Computed values

* complex of WH(O)F3 with GeH3F formed when WOF4 and GeH4 exchange ligands in the gas phase, singlet: ωB97X-D3(BJ) separation of the germanium and fluorine atoms between which the reaction forms a bond 1.80 Å, MBO(Ge–F) for the bond formed during the reaction 0.72